Simulation summary

Formula	Space group	System	Method	⟨δ⟩ relative to Ru metal [mm/s]
Ru7Mo	P-6m2	recoil-free γ-ray resonance absorption by ruthenium-99	r2SCAN meta-GGA	0.04
Ga2Ru3Ti	P4/mmm	recoil-free γ-ray resonance absorption by ruthenium-99	r2SCAN meta-GGA	-0.39
Ru6Ta5Hf	Cmmm	recoil-free γ-ray resonance absorption by ruthenium-99	r2SCAN meta-GGA	-0.01
Ba4YRu3O12	Cm	99Ru Mössbauer spectrum	r2SCAN meta-GGA	-0.11